Crystal; Symmetry; Case; Method; Remark; Result
orthorhombic Rb2CuPo2; Ibam; -; r2SCAN-L; -; DOS near EF (about ±0.2 eV) 0.941 states/eV per atom
hexagonal DySH; P-6m2; -; PBEsol+SOC; -; "DOS near EF (about ±0.2 eV) 2.397 states/eV per atom; highest spin magnetic moment among all atomic sites 4.746 Bohr magnetons; largest absolute orbital contribution to an atom's magnetic moment 2.938 Bohr magnetons"
orthorhombic TaCoNi; Cmcm; -; WC; -; DOS near EF (about ±0.2 eV) 0.745 states/eV per atom
Sc4InGaC2; R-3m; -; vdW-DF3-opt2; -; DOS near EF (about ±0.2 eV) 0.529 states/eV per atom
monoclinic HfNiSi3; P2/m; (100) biaxial strain, ε = +1.6%; PBEsol; -; "DOS near EF (about ±0.2 eV) 0.205 states/eV per atom; strain energy 7.547 meV/atom; average in-plane stress (tensile positive) 5.078 GPa"
orthorhombic MoRh; Cmmm; lattice parameters set to NbRh values; LAK; -; "DOS near EF (about ±0.2 eV) 0.863 states/eV per atom; average vF 3.658 10⁵ m/s"
tetragonal Fe2PdAlC; P4/mmm; -; LDA; -; "DOS near EF (about ±0.2 eV) 0.953 states/eV per atom; spin polarization P close to the Fermi level -49.83 %; highest spin magnetic moment among all atomic sites 0.918 Bohr magnetons"
hexagonal TiSe2; P6_3mc; -; OFR2; doubtful: the average over energy may be far from the value at the Fermi level itself, and can even change the other way; DOS near EF (about ±0.2 eV) 0.291 states/eV per atom
tetragonal BaSrFe2O6; P4/mmm; [001], [100] shear strain component = +6.75%; r2SCAN; -; "DOS near EF (about ±0.2 eV) 0.156 states/eV per atom; highest spin magnetic moment among all atomic sites 3.373 Bohr magnetons; strain energy 19.77 meV/atom; tangential stress 7.996 GPa"
rhombohedral La2InTe; R-3m; -; SCAN+rVV10; -; "DOS near EF (about ±0.2 eV) 0.524 states/eV per atom; average vF 4.406 10⁵ m/s; energy relative to the Cmcm phase 89.74 meV/atom"
tetragonal HfIr5In4; P4/mmm; -; PBEsol; -; DOS near EF (about ±0.2 eV) 0.301 states/eV per atom
rhombohedral Sr2CoGe; R3m; -1% [0001] uniaxial strain; PBEsol; -; DOS near EF (about ±0.2 eV) 1.036 states/eV per atom
rhombohedral In3AlP4; R-3m; -; LDA (VWN); doubtful; DOS near EF (about ±0.2 eV) 0.492 states/eV per atom
orthorhombic Ti5Mg3; Cmmm; -; r2SCAN; -; "DOS near EF (about ±0.2 eV) 1.363 states/eV per atom; GH 35.72 GPa; E_VRH 93.45 GPa; polycrystalline Poisson's ratio ν (Hill average) 0.308; longitudinal wave velocity of the polycrystalline aggregate 6.057 km s⁻¹; speed of sound (shear waves, polycrystal) 3.191 km s⁻¹"
NbSbTe; P4/nmm; on the lattice of PuSbTe; LDA (VWN); -; DOS near EF (about ±0.2 eV) 1.091 states/eV per atom
tetragonal Ca2InGaN2; P4mm; -; r2SCAN; -; DOS near EF (about ±0.2 eV) 0.132 states/eV per atom
tetragonal WP; I4_1md; -; HSEsol; -; "DOS near EF (about ±0.2 eV) 0.425 states/eV per atom; average vF 5.626 10⁵ m/s"
monoclinic Mn2Pd3Ni; C2/m; -0.8% [010] uniaxial strain; AM05; -; "DOS near EF (about ±0.2 eV) 0.688 states/eV per atom; spin polarization P close to the Fermi level -31.15 %; highest spin magnetic moment among all atomic sites 3.936 Bohr magnetons"
anti-CdI2-type Ti2O; P-3m1; -; PBEsol+U; -; "DOS near EF (about ±0.2 eV) 0.344 states/eV per atom; average vF 4.119 10⁵ m/s"
TaS2; -; sheet, -2.4% uniaxial strain in its plane, at right angles to a shortest lattice vector; LDA; -; DOS near EF (about ±0.2 eV) 0.772 states/eV per atom
tetragonal LaMnSiN; P4/nmm; -2.4% [001] uniaxial strain; PBEsol; -; "DOS near EF (about ±0.2 eV) 0.406 states/eV per atom; spin polarization P close to the Fermi level 17.50 %; highest spin magnetic moment among all atomic sites 1.440 Bohr magnetons; magnetocrystalline anisotropy energy (positive for an easy axis) 0.023 meV/atom; magneto-crystalline anisotropy energy (MAE) per volume (positive values favour an easy axis) 0.248 MJ/m³; M_orb for the most magnetic atomic species 0.026 Bohr magnetons"
Zr2Ti2CN3; R3m; +2.4% uniaxial strain along [0001]; HSE06; -; DOS near EF (about ±0.2 eV) 0.269 states/eV per atom
cubic NiCuGaAl; F-43m; -; HSE06; -; "DOS near EF (about ±0.2 eV) 0.175 states/eV per atom; average vF 13.90 10⁵ m/s; GH 51.62 GPa; E_VRH 138.5 GPa; C11 170.4 GPa; C12 133.6 GPa"
Ir4HgTl3; P4/mmm; -; SCAN; doubtful; DOS near EF (about ±0.2 eV) 0.488 states/eV per atom